First-principles data

* GeGa4STe6 in P-3m1, on the lattice of GeIn4STe6: OFR2 mean density of states in a window of roughly ±0.4 eV centred on EF 0.456 states/eV per atom
* Nb8Mo6FeNi in Fmmm, no. 69: DFT-r2SCAN mean density of states in a window of roughly ±0.4 eV centred on EF 0.741 states/eV per atom
* Y6CuAuAl4 in I4/mmm, no. 139: DFT-PBEsol mean density of states in a window of roughly ±0.4 eV centred on EF 0.641 states/eV per atom, polycrystalline shear modulus in the Voigt-Reuss-Hill approximation 31.50 GPa, E_VRH 82.39 GPa, c11 127.3 GPa, c12 19.16 GPa, c13 66.33 GPa
* Zn2SbTi3O8 in R-3m, no. 166, +2% biaxial strain parallel to (10-10), zero out-of-plane strain: DFT-PBEsol mean density of states in a window of roughly ±0.4 eV centred on EF 0.376 states/eV per atom, energy relative to the unstrained structure 8.438 meV/atom, mean biaxial stress (tension positive) 4.914 GPa